When a Si dangling bond (backed by three Si, a centre of the Pb family) with added OH near the interface of Si(001)/Si2N2O interface (0.9 Å into the Si from interface 1) is calculated with r2SCAN meta-GGA (remark: one site in one model; the site was built around H, so may be tight; a lower structure may be missing; its depth differs with its charge; not checked against measurements), the binding energy (positive if bound) relative to a free OH radical (charge 0 before and after) is 4.25 eV, the binding energy (positive if bound) relative to a free OH radical (Fermi level at the VBM of Si) is 4.25 eV, the binding energy (positive if bound) relative to a free OH radical (Fermi level at mid-gap of Si) is 4.25 eV and the binding energy (positive if bound) relative to a free OH radical (Fermi level at the CBM of Si) is 4.25 eV.
When a Si dangling bond (backed by three C) with added OH near the interface of SiO2 on the polar faces of 4H-SiC (model 3) (0.7 Å into the 4H-SiC from interface 1, the Si face, (0001), of 4H-SiC against SiO2) is calculated with HSE06 hybrid DFT (remark: one site in one model; the site was built around H, so may be tight; a lower structure may be missing; its depth differs with its charge; not checked against measurements), the binding energy (positive if bound) relative to a free OH radical (charge 0 before and after) is 5.43 eV, the binding energy (positive if bound) relative to a free OH radical (Fermi level at the VBM of 4H-SiC) is 3.88 eV, the binding energy (positive if bound) relative to a free OH radical (Fermi level at mid-gap of 4H-SiC) is 5.43 eV and the binding energy (positive if bound) relative to a free OH radical (Fermi level at the CBM of 4H-SiC) is 5.13 eV.
We ran HISS on an OH-treated Si dangling bond (N3 back-bonded) near the Si3N4/Al0.25Ga0.75N interface on the polar faces (1.0 Å into the amorphous Si3N4 from interface 2, the N face, (000-1), of Al0.25Ga0.75N against Si3N4) (remark: one site in one model; the site was built around H, so may be tight; a lower structure may be missing; not checked against measurements) and found that its binding energy (positive if bound) relative to a free OH radical (charge 0 before and after) is 5.72 eV, its binding energy (positive if bound) relative to a free OH radical (Fermi level at the VBM of Al0.25Ga0.75N) is 2.14 eV, its binding energy (positive if bound) relative to a free OH radical (Fermi level at mid-gap of Al0.25Ga0.75N) is 4.44 eV and its binding energy (positive if bound) relative to a free OH radical (Fermi level at the CBM of Al0.25Ga0.75N) is 5.14 eV.